According to CCSD(T)//ωB97X-D3(BJ), the gas-phase dissociative ionization e⁻ + EtOH → CH2OH + CH3⁺ + 2 e⁻ (parent molecule: ethanol) has a thermochemical threshold at 0 K of 13.48 eV. According to CCSD(T)//ωB97X-D3(BJ), the gas-phase dissociative ionization e⁻ + Ag(CNMe) → Ag⁺ + CNMe + 2 e⁻ (CNMe: methyl isocyanide) (remark: not checked against measurements) has a thermochemical threshold at 0 K of 7.85 eV. At the PBE0-D3(BJ)//ωB97X-D3(BJ) level, dissociative electron attachment to gas-phase OsS2 yielding OsS⁻ + S (remark: not checked against measurements) shows a thermochemical threshold at 0 K of 2.68 eV. According to CCSD(T)//ωB97X-D3(BJ), the gas-phase dissociative ionization e⁻ + BH2(OSiMe3) → BH(OSiMe3)⁺ + H + 2 e⁻ (remark: not checked against measurements) has a thermochemical threshold at 0 K of 9.97 eV. According to ωB97M-V//ωB97X-D3(BJ), the gas-phase dissociative ionization e⁻ + MoCl3(OtBu) → MoCl3⁺ + OtBu + 2 e⁻ (remark: not checked against measurements) has a thermochemical threshold at 0 K of 12.52 eV. At the PBE0-D3(BJ)//ωB97X-D3(BJ) level, the gas-phase dissociative electron attachment e⁻ + SiH3(SMe) → SiH3 + SMe⁻ (remark: not checked against measurements) shows a thermochemical threshold at 0 K of 1.78 eV. According to CCSD(T)//ωB97X-D3(BJ), the dissociative attachment process e + IrCl4 → Cl⁻ + IrCl3 in the gas phase (remark: not checked against measurements) has a thermochemical threshold at 0 K of -1.36 eV. According to CCSD(T)//ωB97X-D3(BJ), the gas-phase dissociative ionization e⁻ + HfI4 → HfI3 + I⁺ + 2 e⁻ (remark: not checked against measurements; includes a large, rough spin-orbit shift) has a thermochemical threshold at 0 K of 13.91 eV. At the r2SCAN-D4//ωB97X-D3(BJ) level, electron-impact cracking of W(CO)5(NH3) gas to W(CO)4(NH3)⁺ + CO + 2e⁻ (remark: not checked against measurements) shows a thermochemical threshold at 0 K of 9.51 eV. At the B2GP-PLYP-D3(BJ)//ωB97X-D3(BJ) level, the electron-induced heterolytic cleavage CH3Br → CH2Br⁺ + H⁻ in the gas phase (remark: not checked against measurements) shows a thermochemical threshold at 0 K of 12.25 eV. According to ωB97M-V//ωB97X-D3(BJ), the gas-phase dissociative ionization e⁻ + AlMe2(OCH2CF3) → AlMe(OCH2CF3)⁺ (rearranged) + CH3 + 2 e⁻ (remark: not checked against measurements) has a thermochemical threshold at 0 K of 9.59 eV. At the B2GP-PLYP-D3(BJ)//ωB97X-D3(BJ) level, the gas-phase electron-impact dissociative ionization Al(CF3)3 + e⁻ → CF3⁺ + Al(CF3)2 + 2e⁻ (remark: not checked against measurements) shows a thermochemical threshold at 0 K of 12.18 eV.